LaCu3Al4O12 [Im-3] was studied in DFT-HSE06, where its theoretical E_gap equals 2.8 eV.
Within GW (G₀W₀@r2SCAN), GaAlAs2 [Pna21] (start: r²SCAN) is found to have a theoretical E_gap of 2.2 eV.
Bi₃B₅O₁₂ [Pnma] was studied in HSE06+D3, where its theoretical E_gap equals 4.8 eV.
Within DFT-HSE06, WAcN₃ [Pca2₁] is found to have a theoretical E_gap of 1.3 eV.